compound & space group & system & functional & remark & result \\
\hline
beta-Ga$_2$O$_3$ & #12 & complex formed by carbon substituting for oxygen and a vacancy on the oxygen sublattice, at O sites with 4 Ga neighbors (average 2.01 Å) and 3 Ga neighbors (average 1.87 Å), spin moment 0 μB in the +2 charge state and 1 μB in the +1 charge state, with the +1 charge state in a metastable structure & HSE06 + one-dimensional multiphonon theory & one charge is never the lowest (negative U); one vibration describes it poorly; from an extrapolated curve; other routes probably dominate; such values missed their lab check badly, and real capture can be far faster & direct MPE electron capture cross section at 300 K (initial charge +2) 1.5e-17 cm²; direct MPE electron capture cross section at 150 K (initial charge +2) 1.8e-22 cm²; direct MPE electron capture cross section at 450 K (initial charge +2) 7.5e-16 cm²; electron capture coefficient C$_n$ at 300 K by direct multiphonon capture, initial charge state +2 3.4e-10 cm³/s; activation energy of the electron capture cross-section near 300 K, charge state +2 0.30 eV \\
pristine W(110) & - & ordered monolayer of the thiol C6HF5S (R-SH → RS* + ½ H2, R = pentafluorophenyl), surface density 4.04 molecules per nm², 2 in each cell & rev-vdW-DF2 & not checked against measurements & SAM formation energy per molecule vs the unfunctionalized surface and gas-phase precursor (negative if exothermic) -2.58 eV; ΔE$_{rxn}$ per unit area (vs uncoated surface + gas, negative if exothermic) -10.4 eV/nm²; Φ$_{bare}$ 5.10 eV \\
Si–Br bond scission via acid hydrolysis with H$_3$O⁺(aq) in the post-halogen-etch silicon model cluster Si(SiH$_3$)$_3$–Br & - & no extra explicit H2O, [etchant] = 1 M, direct route, no adduct & ωB97M-V/SMD//B3LYP-D4 & this method missed its lab check; with so few waters the separated reactants lie too high, so the etchant seems too reactive & ΔE$_{el}$(separated reactants → reactant complex) -10.5 kJ mol⁻¹; ΔE$_{el}$ of the TS relative to the separated reactants, concerted Si-O formation, Si-Br breaking and H transfer 165.1 kJ mol⁻¹; electronic energy change from the isolated reactants to the product complex 47.1 kJ mol⁻¹ \\
hexagonal BN & - & aluminum substituting for boron, at the measured lattice, charge -1, spin 1/2, about Cs symmetry, nucleus: N with 3 B at 1.43 to 1.49 Å, 1.49 Å from the atom with the most spin, mean of 2 alike & r2SCAN on HSE06 geometries & this charge is never the stable one; in a test radical the isotropic part was over 25% off the all-electron value & isotropic hyperfine parameter A$_{iso}$ of ¹⁴N 12.3 MHz; dipolar hyperfine coupling T of ¹⁴N (A∥ = A$_{iso}$ + 2T) 2.15 MHz \\
bimolecular oxidative-addition reaction between RuCl4(g) and HI(g) producing RuHCl4I(g) & - & - & ωB97X-D3(BJ) & - & r(I-H) for the reacting bond of reactant 2 1.61 Å; Mayer bond order in reactant 2 of the I–H bond involved in the reaction 0.99; q$_{Hirshfeld}$(I) in reactant 2 -0.06 e \\
interstitial H near the Al$_2$O$_3$–GaAs(001) interface (As-terminated GaAs) & - & 7.3 Å into the GaAs from interface 2, the lower As-terminated (001) face of GaAs against Al2O3, bonded to 1 As + 1 Ga at charge +1, bonded to 1 Ga at charge -1 & r2SCAN & one site in one model; its depth differs with its charge; the same calculation in HSE06 missed its lab check & (+1/-1) charge transition level above the VBM of GaAs 0.62 eV \\
amorphous ternary oxide containing indium and gallium in a mole ratio of 1 to 5 & - & Ga atom (neighbours O at 1.86, 1.88 and 1.92 Å; H at 1.54 Å; nearest metal Ga at 3.16 Å; 1.54 Å from the defect) at an O vacancy holding one H (charge -1; as H on metal; the missing O was bonded to 1 In and 2 Ga; nearest metals Ga at 1.7 Å, In at 1.9 Å, Ga at 2.1 Å, Ga at 3.1 Å and Ga at 3.6 Å) & r2SCAN & such values missed their lab check; a learned potential made the glass; metals trap two of the electrons, and in HSE06 such forms are almost never as stable as charge +1 & ⁷¹Ga QCC (C_Q) -23.3 MHz; η$_Q$ 0.52 \\
4H-SiC & - & complex formed by sulfur substituting for carbon and a vacancy on the silicon sublattice, 4H polytype, charge -2, on the Si site with 4 C at 1.88 to 1.89 Å and the C site with 4 Si at 1.88 to 1.90 Å, atom: C with 3 Si at 1.78 Å, 2.1 Å from the defect & r2SCAN ΔSCF & such values missed their lab check & C 1s core-level shift relative to the same site in the perfect crystal -2.62 eV; C 1s XPS chemical shift vs. the mean of all carbon sites in the defect-free crystal -2.64 eV; C 1s BE shift due to initial-state effects, relative to the same lattice site in the pristine bulk -2.42 eV; final-state term of the C 1s CLS (referenced to the equivalent site in the defect-free bulk) -0.20 eV \\